First-principles data

Hf3Nb2C5 (R-3m, No. 166) / LAK / density of states N(E) averaged over approximately EF ± 0.2 eV: 0.268 states/eV per atom
PbZn4SeTe4 (R3m, No. 160) / PBEsol / mass per unit volume: 5.947 g/cc / average nearest-neighbor distance: 2.620 Å / cell parameter a: 4.258 Å / unit cell dimension c: 56.45 Å / avg. NN distance at the Zn site (4 neighbors): 2.598 Å